DFT results

Task: estimate the optB88-vdW on rev-vdW-DF2 geometries result for an ordered monolayer of the amine C8H19N (R-NH2 → RNH2*, R = octyl) on clean Cu2O(111) (remark: this kind of calculation missed its lab check; a non-stoichiometric surface may be more stable; at one density or more, not every molecule is bonded to the surface; at one density or more, includes a rearrangement of the surface).
Answer: packing density with the lowest energy per molecule (out of 3.23 and 4.84) 3.23 molecules/nm²

Task: estimate the vdW-DF2 result for CF2 adsorbate on a distorted, bare cubic TaN(100) slab (adsorbed without dissociation, 0.65/nm²) (remark: the thin slab distorts; the surface is metastable, as it has a lower form; at best metastable, as a reacted form is lower in r2SCAN+rVV10).
Answer: shortest bond from adsorbate C to surface Ta 2.27 Å

Q: What does r2SCAN+rVV10 give for a vacancy of O at the 180° domain wall on (010) in polar orthorhombic (Pca21) HfO2 (with the tetragonal pattern reversed and the polar layers in register, which is locally Pbca, charge +1, defect at (0.25, 0.25, 0.25) of the non-polar parent's cell, 4-fold O site, one defect per 53 Å² of wall) (remark: not checked against measurements; uncorrected for its images' field, which can attract the wall)?
A: The binding energy to the wall (positive if they attract) is -0.002 eV and the size of its energy difference between the two domains is 0.000 eV.

Q: What does r2SCAN+rVV10 give for a 5-layer stack of MoS2 in AbA CaC AbA BaB AcA stacking (sites labeled bottom to top, uppercase for anions and lowercase for cations)?
A: The lattice constant (fixed at the lone layer's) is 3.171 Å.

Task: estimate the r2SCAN meta-GGA result for a-InGaZnO (In:Ga:Zn = 3:1:2) with one O atom replaced by N (charge +1, as N bonded to an O, with O bonded to In at 2.20 Å, Zn at 2.30 Å, and N bonded to Ga at 1.95 Å, Zn at 2.05 Å, In at 2.08 Å) (remark: a learned potential made the glass).
Answer: O-N bond length 1.499 Å, highest harmonic wavenumber of the defect's atoms, with the host held 801 cm-1, Bader charge of that O -0.86 e and Bader charge of that N -0.87 e

Q: What does r2SCAN meta-GGA give for wurtzite Al0.67Sc0.33N in which Ca replaces 8.33% of the cations and O replaces 8.33% of the anions (fully relaxed, single Al28Sc16Ca4N44O4 SQS, single domain) (remark: not checked against measurements)?
A: The elastic constant C11 is 267 GPa, the elastic constant C12 is 142 GPa, the elastic constant C13 is 125 GPa, the elastic constant C33 is 200 GPa and the elastic constant C44 is 90 GPa.

Task: estimate the r2SCAN+rVV10 result for the reaction SiH4(g) → SiH3* + H* (dissociative adsorption) at two neighbouring top atoms (bare Si and bare Si) on Si(111) with H termination away from the reaction site (1.15 nm² simulation cell) (remark: not checked against measurements).
Answer: adsorption energy before reaction (negative if bound) -0.20 eV and reaction energy (from the separated reactants to the product) -2.50 eV

Task: estimate the dielectric-dependent range-separated hybrid r2SCAN result for As on Se's site in free-standing monolayer 1T-ZrSe2 (remark: such values missed their lab check).
Answer: transition level above valence band (+1/-1) 0.54 eV, transition level below conduction band (+1/-1) 1.29 eV and transition level relative to the vacuum level (+1/-1) -5.96 eV

Task: estimate the rev-vdW-DF2 result for Al(N(CH3)2)(Me-amd) adsorbed on Al-terminated RuAl(100) (Me-amd: N,N'-dimethylacetamidinate) (remark: this method missed its lab check).
Answer: formation energy (against Al(s), CH4(g), NH3(g) and H2(g)) 3.45 eV

Q: What does r2SCAN meta-GGA give for substitutional Be on the C site (Be_C) in 4H-SiC (quasi-cubic C site, spin moment 0 μB in charge state +4 and 1 μB in charge state +3) (remark: it has rearranged away from the named sites; an unsure charge correction; such energies were too low in their lab check)?
A: The vertical emission energy if radiative (electron capture at charge +4) is 1.84 eV and the vertical photoionization energy (hole release from charge +4) is 0.76 eV.

Q: What does DLPNO-CCSD(T)/CBS//B3LYP-D4 plus ωB97M-V/SMD solvation give for the aqueous reaction HF + H16O2Si10 (SMILES O[Si]1(O)[SiH]2[SiH2][SiH]3[SiH2][SiH]([SiH2]2)[SiH2][SiH]1[SiH2]3) → H17FO2Si10 (SMILES O[Si](O)(F)[SiH]1[SiH2][SiH]2[SiH2][SiH2][SiH2][SiH]([SiH2]2)[SiH2]1) (undissociated molecules at 1 mol/L in pure water, no explicit solvent) (remark: checked against only a few measurements; the continuum hydrates HF too weakly)?
A: The Gibbs energy of reaction at 25 °C is -101.7 kJ/mol.

Task: estimate the r2SCAN+rVV10 result for the reaction Si-O + H2O → Si-OH + H-O of one molecule with one Si-O bond in amorphous SiO2 (at one 1.65 Å bond picked for a low product, with the attacked Si bonded to 4 O, and the leaving O to 2 Si at an angle of 157° to the bond) (remark: barely checked against measurements; a learned potential made the glass; probably about 0.2 eV too low, to judge by coupled cluster on molecules).
Answer: transition-state energy (relative to the free gas and the empty glass) 0.36 eV and activation barrier (from the molecule's lowest state beside the bond) 0.46 eV

Task: estimate the r2SCAN meta-GGA result for an In atom inserted into amorphous Al3O3N (charge state +1, EF at midgap, averaged over the lowest-energy site of each cell) (remark: not checked against measurements; a learned potential made the glass).
Answer: solution energy (against bulk In) 1.77 eV and solution energy (against a free In atom) -0.63 eV

Q: What does r2SCAN+rVV10 give for w-ZnS:Cd with Cd at 25% of cation sites (no applied stress, one SQS realization with cell contents Zn36Cd12S48) (remark: not checked against measurements)?
A: The electromechanical coupling kt² is 0.9 %.

Q: What does HSE06-D3//r2SCAN+rVV10 give for CF2 adsorbed on bare α-Al2O3(0001) (coverage 0.73 per nm², reacted: split into CF (on Al and O) and F (on Al), 1 C-F bond opened) (remark: not checked against measurements; other products may be lower)?
A: The reactive adsorption energy from the gas (negative if exothermic) is -2.45 eV.

Task: estimate the LAK on r2SCAN geometries result for an O atom (bonded to 1 In, 1 Ga and 2 Zn; 2.80 Å from the defect) at interstitial H (charge -1; as H on metal; nearest metals Zn at 1.6 Å, Zn at 1.9 Å, Zn at 2.8 Å, Zn at 3.0 Å and In at 3.1 Å) in amorphous oxide with a metal composition of In:Ga:Zn = 2:1:3 (remark: such values missed their lab check; a learned potential made the glass; the structure isn't a minimum in HSE06; usually not the lowest form at this charge; the sign means little, as η is near 1).
Answer: quadrupole coupling C_Q of ¹⁷O 2.63 MHz

Task: estimate the r2SCAN meta-GGA result for Al_i diffusion in GaAs (path: the lowest for long-range travel, charge +1).
Answer: migration barrier 1.43 eV

Task: estimate the ωB97M-V/SMD//B3LYP-D4 result for the first intermediate in the aqueous cleavage of the Si-O bond of SiF2-O in the ring SiF2O(SiH2O)2 (a cluster model of strained SiO2) by acid hydrolysis with H3O⁺ (3 further explicit waters, etchant at 1 mol/L, associative path; at this point: adduct).
Answer: Si-O Wiberg bond order (bond to the leaving group) 0.61, intrinsic atomic orbital charge on the central Si 1.98 e and intrinsic atomic orbital charge on the leaving O -1.01 e

Task: estimate the r2SCAN+rVV10 result for one K atom on free-standing pristine monolayer 1T-TiS2 (remark: this method missed its lab check).
Answer: binding energy (at its deepest site, against the free atom, positive if bound) 3.45 eV, energy relative to the free atom (at the transition state for passing through) 2.76 eV, energy relative to bulk K (at its deepest site) -2.53 eV and energy relative to bulk K (at the transition state for passing through) 3.68 eV

Task: estimate the ωB97M-V/SMD//B3LYP-D4 result for the aqueous Si(GeH3)(OH)2-GeH3 + H2F3⁻ reaction (Si–Ge cleavage, SiGe cluster model) (1 M etchant, 3 more waters treated explicitly, associative channel) (remark: this method missed its lab check; ωB97M-V's barriers for Ge and SiGe are far above those from measured etch rates).
Answer: gas-phase electronic part of the Gibbs energy barrier at 25 °C -64.7 kJ/mol, continuum solvation part of the Gibbs energy barrier at 25 °C 47.3 kJ/mol, zero-point part of the Gibbs energy barrier at 25 °C 7.7 kJ/mol, thermal enthalpy part of the Gibbs energy barrier at 25 °C 1.7 kJ/mol and entropic (-TΔS) part of the Gibbs energy barrier at 25 °C 51.6 kJ/mol

Q: What does optB88-vdW//rev-vdW-DF2 give for the reaction AlH2(Cp)* → AlH2* + (Cp)* on Al-terminated Al3Ta(110) (remark: this method puts whole depositions too far uphill)?
A: The reaction energy (each species adsorbed separately) is 0.67 eV.

Q: What does r2SCAN+rVV10 give for the reaction IrCl2(PMe3)2* → IrCl2(PMe3)2(g) at the added Ir atom (originally bonded to 3 Ir) on (111) surface of iridium with one adatom (in-plane supercell area: 1.59 nm2) (remark: not checked against measurements; a state may be metastable)?
A: The desorption energy of the etch product is 4.51 eV.

Q: What does PBEsol on r2SCAN+rVV10 geometries give for Ruddlesden-Popper-type Sr3Ti2O7 with 2 K and 2 Ta substituting for Sr and Ti, respectively, per 2 formula units (lowest arrangement found, stress-free, space group C2, the ideal Ruddlesden-Popper cell's axes a ≤ b) (remark: this method missed its lab check)?
A: The optical permittivity along a is 4.91, the optical permittivity along b is 4.91 and the optical permittivity along c is 4.47.

Task: estimate the r2SCAN-D4/SMD//B3LYP-D4 result for the wet chemical oxidation of the Ge-Si bond in SiGe (cluster model GeH(SiH3)F-SiH3) by aqueous H2O2 (stepwise oxidation mechanism, 3 additional explicit waters, etchant concentration 1 mol/L) (remark: this method missed its lab check; ωB97M-V's barriers for Ge and SiGe are far above those from measured etch rates).
Answer: Gibbs energy barrier at 25 °C (largest rise from the reactants or any minimum reached first) 86.4 kJ/mol and log10 of the Eyring rate per bond in s⁻¹ (25 °C, 1 mol/L of etchant) -2.3

Q: What does r2SCAN meta-GGA give for an O atom (bonded to 1 In and 2 Ga; 3.81 Å from the defect) at an O vacancy holding one H (charge -1; as H on metal; the missing O was bonded to 3 In; nearest metals In at 1.7 Å, In at 2.1 Å, In at 2.3 Å, Ga at 3.0 Å and Zn at 3.1 Å) in amorphous In-Ga-Zn oxide (In:Ga:Zn = 4:2:3) (remark: not checked against measurements; a learned potential made the glass; it may ionize in a larger cell; metals trap two of the electrons, and in HSE06 such forms are almost never as stable as charge +1; without the cell's charged background, about 0.2 eV higher per unit of positive charge; with the core hole its sign may differ)?
A: The initial-state O 1s binding-energy shift (relative to its element's mean in the defect-free film) is 0.48 eV and the initial-state O 1s binding-energy shift (relative to the same atom without the defect) is 0.07 eV.

Q: What does optB88-vdW//rev-vdW-DF2 give for CH3NHCH on the mixed aluminum/cobalt-terminated CoAl (110) surface (remark: the same calculation in rev-vdW-DF2 missed its lab check; some starts fell apart, so it may be short-lived)?
A: The formation energy (against CH4(g), NH3(g) and H2(g)) is 1.62 eV.

Q: What does r2SCAN+rVV10 give for t-phase (P42/nmc) ZrO2 with an uncompensated O-vacancy concentration of 3.12% of O sites (epitaxially matched to polar-phase (111) at 0% in-plane biaxial strain, oriented to minimize its own energy, Zr32O62 cell) (remark: not checked against measurements)?
A: The mean optical permittivity is 5.57.

Q: What does r2SCAN-D4//ωB97X-D3(BJ) give for gaseous AlMe(iBu) (name: isobutyl(methyl)aluminium) (remark: not checked against measurements)?
A: The vertical ionization energy is 6.80 eV, the vertical electron affinity is 0.45 eV, the adiabatic electron affinity is 0.82 eV and the anion vertical detachment energy is 1.06 eV.

Q: What does ωB97X-D3(BJ) give for gaseous GeCl(NMe2)2 (name: chlorobis(dimethylamido)germanium)?
A: The Hirshfeld charge on the Ge atom is 0.36 e, the Hirshfeld charge on the Cl atom is -0.21 e, the least positive Hirshfeld charge on one dimethylamido ligand is -0.11 e, the most positive Hirshfeld charge on one dimethylamido ligand is -0.04 e, the Hirshfeld spin population on the Ge atom is 0.55 and the Hirshfeld spin population on the Cl atom is 0.10.

Q: What does transition-state theory with Eckart tunneling on r2SCAN-D4//ωB97X-D3(BJ) give for the gas-phase ligand exchange Pt(CH3)2(cod) + AlH3 → PtH(CH3)(cod) + AlH2(CH3) (cod: 1,5-cyclooctadiene) (remark: not checked against measurements; one step's saddle wasn't found in DFT; overstated, as the saddle lies below the reactants)?
A: The log10 of the rate constant in cm³ molecule⁻¹ s⁻¹ (100 °C, high-pressure limit) is -9.4, the log10 of the rate constant in cm³ molecule⁻¹ s⁻¹ (200 °C, high-pressure limit) is -9.4, the log10 of the rate constant in cm³ molecule⁻¹ s⁻¹ (300 °C, high-pressure limit) is -9.7 and the log10 of the rate constant in cm³ molecule⁻¹ s⁻¹ (400 °C, high-pressure limit) is -10.2.

Task: estimate the HSE06 on r2SCAN geometries result for a Ga atom (neighbours O at 1.80, 1.80, 1.86 and 1.97 Å; nearest metal Zn at 2.96 Å; 2.42 Å from the defect) at interstitial H (charge +1; as a hydroxyl; nearest metals Ga at 2.4 Å, In at 2.6 Å, Zn at 2.8 Å, Ga at 3.2 Å and Zn at 3.3 Å) in amorphous InGaZnO4 of low density (4.75 g/cm³) (remark: such values missed their lab check; a learned potential made the glass).
Answer: quadrupole coupling C_Q of ⁷¹Ga 28.5 MHz and field-gradient asymmetry η 0.42

Q: What does HSE06 hybrid DFT give for substitutional Pt on the Si site (Pt_Si) in β-Si3N4?
A: The highest stable charge is 1 e and the lowest stable charge is -4 e.